Calculated properties

At the r2SCAN level, monoclinic Al5PtCo [No. 8] shows a density of 6.493 g/cm³, a mean distance to the nearest neighbour of 2.533 Å, a lattice constant a of 8.803 Å, a lattice constant b of 2.797 Å, a lattice constant c of 8.095 Å and a β of the conventional cell of 93.36 °.
According to PBEsol, rhombohedral ZrMgO3 [No. 161] has a density of 4.750 g/cm³, a mean distance to the nearest neighbour of 2.036 Å, a lattice constant a of 5.283 Å, a lattice constant c of 14.19 Å and a mean distance from the Mg site to its 6 nearest neighbours of 2.123 Å.
At the r2SCAN level, rhombohedral AlZn2Y [No. 166] shows a density of 5.287 g/cm³, a mean distance to the nearest neighbour of 2.665 Å, a lattice constant a of 4.231 Å, a lattice constant c of 14.99 Å and a mean distance from the Zn site to its 10 nearest neighbours of 2.840 Å.
According to r2SCAN, In2GaAl3As6 [P3m1] has a density of 4.658 g/cm³, a mean distance to the nearest neighbour of 2.486 Å, a lattice constant a of 4.100 Å, a lattice constant c of 20.32 Å and a mean distance from the As site to its 4 nearest neighbours of 2.522 Å.
At the r2SCAN level, orthorhombic ordered Sn0.5Ge2.5C [No. 35] shows a density of 5.797 g/cm³, a mean distance to the nearest neighbour of 2.192 Å, a lattice constant a of 7.324 Å, a lattice constant b of 7.415 Å, a lattice constant c of 5.336 Å and a mean distance from the C site to its 4 nearest neighbours of 2.150 Å.
At the r2SCAN level, orthorhombic Ni2LaPC [No. 63] shows a density of 7.033 g/cm³, a mean distance to the nearest neighbour of 2.110 Å, a lattice constant a of 3.828 Å, a lattice constant b of 10.82 Å, a lattice constant c of 6.824 Å and a mean distance from the C site to its 2 nearest neighbours of 1.873 Å.
At the PBEsol level, In3Y2SbTe6 [Cm] shows a density of 6.019 g/cm³, a mean distance to the nearest neighbour of 3.087 Å, a lattice constant a of 7.467 Å, a lattice constant b of 12.95 Å, a lattice constant c of 8.424 Å and a β of the conventional cell of 107.2 °.
According to PBEsol, tetragonal CdAuCs2I [No. 129] (at p = 6 GPa) has a density of 7.482 g/cm³, a mean distance to the nearest neighbour of 3.192 Å, a shortest distance from Au to its first shell of neighbours of 2.782 Å, a longest distance from Au to its first shell of neighbours of 2.782 Å and a change in volume of -30.54 %.
According to r2SCAN, cubic PdRuSi [No. 216] has a density of 8.789 g/cm³, a mean distance to the nearest neighbour of 2.436 Å, a lattice constant a of 5.626 Å and a mean distance from the Ru site to its 4 nearest neighbours of 2.436 Å.
According to PBEsol, BiSbIn2O6 [R3] has a density of 7.522 g/cm³, a mean distance to the nearest neighbour of 2.115 Å, a lattice constant a of 5.854 Å, a mean distance from Bi to its 6 nearest neighbours of 2.415 Å and a mean distance from Sb to its 6 nearest neighbours of 2.356 Å.
At the r2SCAN level, trigonal Nb2WTa2C5 [No. 156] shows a density of 11.64 g/cm³, a mean distance to the nearest neighbour of 2.237 Å, a lattice constant a of 3.017 Å, a lattice constant c of 14.32 Å and a mean distance from the Nb site to its 6 nearest neighbours of 2.271 Å.
At the r2SCAN level, hexagonal GaPtLa [No. 194] shows a density of 9.803 g/cm³, a mean distance to the nearest neighbour of 2.796 Å, a lattice constant a of 4.448 Å, a lattice constant c of 7.982 Å and a mean distance from the La site to its 12 nearest neighbours of 3.252 Å.
At the r2SCAN level, trigonal Al3RhTi2 [No. 156] shows a density of 4.883 g/cm³, a mean distance to the nearest neighbour of 2.675 Å, a lattice constant a of 2.898 Å, a lattice constant c of 13.07 Å and a mean distance from the Rh site to its 12 nearest neighbours of 2.725 Å.
At the r2SCAN level, tetragonal CuPtPd2 [No. 123] shows a density of 13.80 g/cm³, a mean distance to the nearest neighbour of 2.646 Å, a lattice constant a of 2.736 Å, a lattice constant c of 7.576 Å and a mean distance from the Cu site to its 12 nearest neighbours of 2.656 Å.
According to r2SCAN, rhombohedral MgGeO3 [No. 155] has a density of 5.013 g/cm³, a mean distance to the nearest neighbour of 1.927 Å, a lattice constant a of 4.991 Å, a lattice constant c of 13.35 Å and a mean distance from the Ge site to its 6 nearest neighbours of 1.921 Å. When MgGeO3 (ilmenite, R-3) is measured, the density is 4.97 g/cm³.
According to PBEsol, LiSe [Cmce] has a density of 3.913 g/cm³, a mean distance to the nearest neighbour of 2.561 Å, a lattice constant a of 7.494 Å, a lattice constant b of 7.463 Å, a lattice constant c of 5.215 Å and a mean distance from the Li site to its 6 nearest neighbours of 2.751 Å.
At the r2SCAN level, LaNi2As2 [P-3m1] shows a density of 7.136 g/cm³, a mean distance to the nearest neighbour of 2.444 Å, a lattice constant a of 3.977 Å, a lattice constant c of 6.900 Å and a mean distance from the La site to its 6 nearest neighbours of 3.048 Å.
At the PBEsol level, tetragonal NiCu5 [No. 123] shows a density of 9.364 g/cm³, a mean distance to the nearest neighbour of 2.490 Å, a lattice constant a of 2.507 Å, a lattice constant c of 10.62 Å and a mean distance from the Cu site to its 12 nearest neighbours of 2.510 Å.
At the r2SCAN level, tetragonal AuScLaSi2 [No. 119] shows a density of 7.015 g/cm³, a mean distance to the nearest neighbour of 2.686 Å, a lattice constant a of 4.321 Å, a lattice constant c of 11.08 Å and a mean distance from the Au site to its 4 nearest neighbours of 2.670 Å.
According to r2SCAN, orthorhombic IrTiSi [No. 62] has a density of 10.23 g/cm³, a mean distance to the nearest neighbour of 2.483 Å, a lattice constant a of 6.263 Å, a lattice constant b of 3.855 Å, a lattice constant c of 7.208 Å and a mean distance from the Ir site to its 12 nearest neighbours of 2.731 Å.
According to r2SCAN, monoclinic BiAgO2 [No. 12] has a density of 7.845 g/cm³, a mean distance to the nearest neighbour of 2.077 Å, a lattice constant a of 12.49 Å, a lattice constant b of 3.522 Å, a lattice constant c of 6.771 Å and a β of the conventional cell of 97.27 °.
At the r2SCAN level, trigonal AlIn2N2Sb [No. 156] shows a density of 5.885 g/cm³, a mean distance to the nearest neighbour of 2.143 Å, a lattice constant a of 3.485 Å, a lattice constant c of 21.80 Å and a mean distance from the Sb site to its 4 nearest neighbours of 2.996 Å.
According to r2SCAN, cubic ZnHf3 [No. 221] has a density of 12.63 g/cm³, a mean distance to the nearest neighbour of 3.034 Å, a lattice constant a of 4.290 Å and a mean distance from the Hf site to its 12 nearest neighbours of 3.034 Å.
At the rVV10 level, TeOF2 [P1] shows a density of 4.782 g/cm³, a mean distance to the nearest neighbour of 1.913 Å, a lattice constant a of 3.622 Å, a lattice constant b of 4.551 Å, a lattice constant c of 4.745 Å and a mean distance from the Te site to its 3 nearest neighbours of 1.936 Å.
At the PBEsol level, cubic TaHf [No. 227] shows a density of 15.52 g/cm³, a mean distance to the nearest neighbour of 2.923 Å, a lattice constant a of 6.751 Å and a mean distance from the Ta site to its 8 nearest neighbours of 2.923 Å.
At the r2SCAN level, monoclinic Sn2Zn4TeSe5 [No. 12] shows a density of 6.347 g/cm³, a mean distance to the nearest neighbour of 2.712 Å, a lattice constant a of 20.76 Å, a lattice constant b of 3.970 Å, a lattice constant c of 6.870 Å and a β of the conventional cell of 109.3 °.
According to r2SCAN, orthorhombic ordered Al0.5Ga0.5P [No. 31] has a density of 3.070 g/cm³, a mean distance to the nearest neighbour of 2.349 Å, a lattice constant a of 3.878 Å, a lattice constant b of 6.655 Å, a lattice constant c of 6.649 Å and a mean distance from Al to its 4 nearest neighbours of 2.368 Å.
At the r2SCAN level, rhombohedral AlGa3InP5 [No. 160] shows a density of 3.929 g/cm³, a mean distance to the nearest neighbour of 2.376 Å, a lattice constant a of 3.920 Å, a lattice constant c of 48.18 Å and a mean distance from the P site to its 4 nearest neighbours of 2.405 Å.
At the r2SCAN level, tetragonal PbSiGe6 [No. 82] shows a density of 5.722 g/cm³, a mean distance to the nearest neighbour of 2.474 Å, a lattice constant a of 5.797 Å, a lattice constant c of 11.59 Å, a mean distance from Pb to its 4 nearest neighbours of 2.674 Å and a mean distance from Si to its 4 nearest neighbours of 2.435 Å.
At the r2SCAN level, hexagonal NbHfAsP [No. 187] shows a density of 8.743 g/cm³, a mean distance to the nearest neighbour of 2.558 Å, a lattice constant a of 3.689 Å, a lattice constant c of 12.16 Å and a mean distance from the Nb site to its 6 nearest neighbours of 2.600 Å.
According to r2SCAN, tetragonal Al2RhV5 [No. 115] has a density of 6.330 g/cm³, a mean distance to the nearest neighbour of 2.425 Å, a lattice constant a of 4.732 Å, a lattice constant c of 4.822 Å and a mean distance from the Al site to its 12 nearest neighbours of 2.662 Å.
At the rVV10 level, HfSeTe [P-3m1] shows a density of 7.514 g/cm³, a mean distance to the nearest neighbour of 2.812 Å, a lattice constant a of 3.877 Å, a lattice constant c of 13.07 Å and a mean distance from the Hf site to its 6 nearest neighbours of 2.812 Å.